First-principles data

- Eu$_2$BN$_2$I (space group P2$_1$/m, No. 11): r2SCAN stiffness coefficient c$_{46}$ -0.7 GPa
- strontium hafnium oxide (SrHfO$_3$) (space group P4/mbm, No. 127): r2SCAN bulk modulus B$_0$ 165 GPa